* thermal Ir ALD on Ir(100) using CpIr(CO)2 followed by O3, doses: 10 Pa for 2 s then 100 Pa for 10 s, with 5 s purges: a mean-field microkinetic model on r2SCAN+rVV10//rev-vdW-DF2 (worse than guessing on published processes) (remark: this model missed its lab check; the precursor already loosens a ligand as it lands; the model has no sink for the precursor's carbon, so any that stays limits growth; no sign that the precursor is stable) highest temperature of the ALD window (scanned from 50 to 400 °C) 400 °C